ordered In0.25Al0.75N [Cm], C incorporated on the N sublattice (C_N), at (0.69, 0, 0.69), Wyckoff 2a by r²SCAN with HSE06 band edges -> no. of unpaired electrons for defect charge +1 2, no. of unpaired electrons for defect charge 0 1, no. of unpaired electrons for defect charge -1 0.00
La4ZnGa3 intermetallic [I4/mmm], Ga and Zn on each other's sites, charge: 0 by DFT-r2SCAN -> site-exchange energy for two neighboring atoms 0.01 eV
(110)-oriented Sr5Si2N6 surface [C2/c], N termination above Sr, from the bulk band edges by DFT-HSE06 -> E_vac − E_VBM 2.66 eV
Al2O3, Ca migration by the interstitial mechanism, corundum, charge +2 by RPA+ on HSE06's orbitals (remark: r2SCAN's value in the smaller cell, where this and the later corrections are taken, differs from the larger cell's by 0.29 eV; this method missed its lab check) -> migration energy Em for 3D transport 3.30 eV
C14H20CoCuN4O12 [P-1], (10-2) surface, ending in half a plane of H2O2 over H by r²SCAN+rVV10 -> calculated energy gap at the surface 0.90 eV
(100)-oriented UTeSe surface [Pnma], Te termination above Se by r²SCAN+rVV10 -> μ_loc (topmost U atoms) 2.24 μ_B
(10-12)-oriented yttrium scandate surface [P63/mmc], half a layer of O termination above ScO, from the bulk band edges by DFT-r2SCAN -> E_vac − E_VBM 6.29 eV
Y0.5Ga1.5O3 [C2/m], random alloy by DFT-HSE06 (remark: The cell didn't keep the structure that is given, since its atoms lie 0.33 Å (rms) from their sites, so its values are those of a distorted form) -> calculated band gap 4.19 eV